{"formula": "TaMoS4", "sg": "Pc", "case": "sheet, 1 layer", "xc": "r2SCAN+SOC", "work function [eV]": 6.11}
{"formula": "tetragonal AgSn4Se5", "sg": "I4/m", "xc": "PET-OMAD-S (machine-learned potential)", "bulk modulus [GPa]": 54}
{"formula": "tetragonal TaCo4Ga3 (100)", "sg": "I4/mmm", "case": "4.1 Å thick film", "xc": "HISS", "theoretical band gap [eV]": 0.00}
{"formula": "CdZnTe2", "sg": "P3m1", "xc": "Stillinger-Weber (force field)", "shear modulus (Hill average) [GPa]": 20.41, "Young's modulus (Hill average) [GPa]": 53.69, "elastic constant C11 [GPa]": 83.26, "elastic constant C12 [GPa]": 37.08, "elastic constant C13 [GPa]": 30.83, "elastic constant C33 [GPa]": 73.91}
{"formula": "tetragonal MgRhZn", "sg": "I4mm", "case": "substitutional Ag impurity at the Mg site, 1 out of 9", "xc": "r2SCAN", "lattice constant a [Å]": 3.132, "lattice constant c [Å]": 9.081, "mean distance from the doped site to its 14 nearest neighbours [Å]": 2.894, "change in volume per atom [%]": -0.314}
{"formula": "monoclinic AgBi2S3F", "sg": "P21/m", "xc": "HSEsol+SOC", "theoretical smallest direct gap [eV]": 1.367}
{"formula": "tetragonal SrCaIr2Si2", "sg": "P4mm", "case": "substitutional Co impurity at the Ir site, 1 out of 8", "xc": "PBEsol", "substitution energy [eV]": 0.77}
{"formula": "tetragonal CdZn4S3Se2", "sg": "I-4m2", "xc": "HSE06", "theoretical smallest direct gap [eV]": 2.449}
{"formula": "monoclinic CuNiZn2Si", "sg": "P2/m", "xc": "PBEsol", "remark": "doubtful", "density of states within about 0.4 eV of the Fermi level [states/eV per atom]": 0.258}
{"formula": "Ru4RhAl5", "case": "slab cut parallel to the (110) plane, thickness ≈ 9 Å, indexed as {310} in the underlying cubic cell, In substituted for the outermost Al", "xc": "HSE06", "density of states within about 0.2 eV of the Fermi level [states/eV per atom]": 0.448}
{"formula": "BaPbCa2SbBiS", "sg": "I4mm", "xc": "rSCAN", "volume [Å³/atom]": 34.4}
{"formula": "rhombohedral LiMnCl3", "sg": "R-3", "xc": "LDA", "energy of formation [eV/atom]": -1.43}